DFT results

r²SCAN gives the (101) surface of indium monoselenide (InSe) [I4/mmm, tetragonal] a surface energy γ of 0.22 J/m^2. PBE0 predicts that X2-Sc2SiO5 [C2/c] has a computed VBM–CBM gap of 7.22 eV. r²SCAN gives the (11$\bar{2}$) surface of Pd$_8$Ge$_2$Si [C2/m, monoclinic] a surface energy γ of 1.43 J/m^2. r²SCAN gives the (100) surface of magnesium silver antimonide (MgAgSb) [F$\bar{4}$3m, cubic] an electron work function of 4.12 eV. r2SCAN+DMFT at 600 K with no U on the anions, paramagnetic, from the conductivity under 0.5 eV gives Zr$_2$Ti$_2$N$_3$ [C2/m, monoclinic] a DMFT plasma frequency from the optical conductivity below 0.5 eV of 4.47 eV. Boltzmann equation in r2SCAN predicts that Mg$_2$CdO$_3$ [P$\bar{3}$m1, trigonal] has a ratio of coherence conductivity κ$_c$ to total lattice thermal conductivity κ$_L$ at 300 K (BTE with the r2SCAN functional) of 3.73 %, a r2SCAN Boltzmann-transport lattice thermal conductivity anisotropy (highest/lowest direction) at 300 K of 1.46, a 300 K lattice thermal conductivity (LTC) in the lowest-κ direction from r2SCAN Boltzmann transport calculations of 7.99 W/(m K), a mean relative spectral width of the phonon modes at 300 K from Boltzmann transport theory at the r²SCAN level of 1.88 %, an orientation-averaged phonon thermal conductivity at 300 K from r²SCAN Boltzmann transport calculations of 10.42 W/(m K) and an isotropically averaged lattice contribution to the thermal conductivity for a crystallite size of 20 nm at 300 K (DFT, r2SCAN) of 5.26 W/(m K). r2SCAN+rVV10 predicts that the (12$\bar{3}$2) surface of tricalcium uranate (Ca$_3$UO$_6$) [R$\bar{3}$, rhombohedral] has a surface energy γ of 1.29 J/m^2. r²SCAN predicts that Sc3SiSe2 [Immm] (spin-orbit: if heavy) has an ω$_{log}$ (r2SCAN, with any SOC correction) of 22.8 meV and a λ$_{ep}$⟨(ħω)²⟩ in r²SCAN, including any correction for spin–orbit coupling of 149 meV². r²SCAN predicts that Ca$_3$Sc$_4$O$_9$ [R32, rhombohedral] has a rigidity modulus of 65 GPa and a modulus of elasticity of 169 GPa. r²SCAN gives Sr3CuZn2 [Pnma] a mean atomic volume of 30.8 Å³ per atom. HSE06 predicts that AgZn$_2$InTe$_4$ [I$\bar{4}$, tetragonal] (carriers: electrons) has a m$_e$* (HSE06, lightest direction) of 0.11 m_e, a m$_e$* (HSE06, heaviest direction) of 0.11 m_e, an assured HSE06 electron DOS effective mass of 0.10 m_e, a HSE06 conduction-band complexity factor of 0.9, an assured Fermi surface complexity factor for electrons from HSE06 of 0.9 and a HSE06 minimum direct CB1–CB2 splitting near the CBM of 1.47 eV. HSE06 predicts that MgSb$_2$Te$_4$ [R$\bar{3}$m, rhombohedral] has a formation enthalpy of -0.36 eV per atom. Boltzmann equation in r2SCAN, with Hf's mass set to 47.9 gives Zn$_3$Hf$_2$O$_7$ [Cmc2$_1$, orthorhombic] (temperature: 300, mass of: Hf, mass: 47.9) a coherence fraction κ$_C$/(κ$_P$ + κ$_C$) at 300 K from r2SCAN BTE calculations with one element's mass modified of 20.92 %, a relative weight of four-phonon processes in the scattering of heat-conducting phonons at 300 K after changing the mass of one atomic species (r2SCAN Boltzmann transport) of 7.1 %, a mean free path Λ$_{50}$ at which the normalized cumulative κ$_{lat}$ reaches 0.5 (r²SCAN BTE, one element's mass modified, T = 300 K) of 33.2 nm, a lattice thermal conductivity along the a axis at 300 K from the Boltzmann transport equation in r2SCAN with the atomic mass of one element changed of 3.80 W/(m K), a b-direction κ$_{ph}$ at 300 K from the Peierls–Boltzmann equation at the r²SCAN level, with one element assigned a different atomic mass of 3.64 W/(m K) and a c-axis lattice thermal conductivity at 300 K from the Boltzmann transport equation in r2SCAN with the atomic mass of one element altered of 3.69 W/(m K). HSE06 predicts that AlBN$_2$ [Pmc2$_1$, orthorhombic] has a computed smallest direct band-gap energy E$_g$,dir of 6.09 eV, a crystal density of 3.43 g/cm3 and an E$_{compound}$ − E$_{competing}$ phases of 291 meV atom⁻¹. r2SCAN, with independent particles predicts that ZrMn$_6$Si$_6$ [P6/mmm, hexagonal] has a film extinction coefficient at 248 nm of 2.30 and a film n at 248 nm of 2.83. r²SCAN predicts that YIn$_3$N$_4$ [Cm, monoclinic] has a rigidity modulus of 45 GPa and a modulus of elasticity of 121 GPa. In experiments on CaF2 (Fm-3m), the surface energy is 0.45 J/m² (experimental). r²SCAN predicts that the (010) surface of CaF2 [Pnma] has a surface energy γ of 0.74 J/m^2. TASK predicts that BaZnOTe [P63mc] has a computed min. direct gap minus E$_g$ (TASK mGGA) of 0.00 eV. r²SCAN gives VAu5 [Cmmm] a formation enthalpy of -0.05 eV per atom. r2SCAN+DMFT at 600 K with no U on the anions gives Ti$_2$VO$_4$ [Fdd2, orthorhombic] (remark: as a metal, which may be false) a DMFT optical spectral weight below 0.5 eV relative to band theory of 74 %, a daylight transmittance of a 10 nm film of the metal from dynamical mean-field theory of 70 %, a solar absorptivity of the planar metal surface from dynamical mean-field theory of 58 %, an α$_{DMFT}$(λ = 633 nm) of 34.9 per μm, a DMFT-calculated reflectivity R at λ = 633 nm of 38 % and a computed paramagnetic bandgap E$_g$ in the dynamical mean-field theory optics calculation of 0.0 eV. r²SCAN predicts that the (201) surface of Fe$_6$Ga$_5$ [C2/m, monoclinic] has a surface energy γ of 1.66 J/m^2. r²SCAN predicts that Y$_3$As$_2$Te [C2/m, monoclinic] has an electrical resistivity due to phonon scattering at 300 K in the direction of highest conductivity, calculated with r²SCAN of 20.50 micro-ohm cm, a resistivity ratio of the least conductive to the most conductive direction at the r2SCAN level of 1.10, a r2SCAN electron-phonon resistivity at 77 K in the Ziman approximation of 3.32 micro-ohm cm, a phonon-limited temperature coefficient of resistivity α (r2SCAN, 300 K) of 0.360 % per K, a r2SCAN Drude scattering time τ at 300 K of 15.3 fs and a plasma energy ħω_p (r2SCAN) of 3.87 eV. r²SCAN gives Rh6Zn5Ga [Cmmm] a rigidity modulus of 89 GPa and a modulus of elasticity of 233 GPa. Boltzmann equation in r2SCAN+U, with Ga's mass set to 52 predicts that spinel cobalt gallate (temperature: 300, mass of: Ga, mass: 52.0) has an average phonon linewidth-to-frequency ratio at 300 K from the r2SCAN+U Boltzmann transport equation with the mass of one element modified of 1.44 %, a relative coherence contribution to the lattice thermal conductivity at 300 K (BTE, r2SCAN+U, mass of one element modified) of 3.76 %, a ratio of four-phonon to total scattering for heat-transporting modes at T = 300 K in an r2SCAN+U BTE calculation with the mass of one atomic species altered of 3.4 % and a mean free path above which phonons carry half of the heat at 300 K (Boltzmann transport equation, r²SCAN+U, altered mass for one element) of 136.0 nm.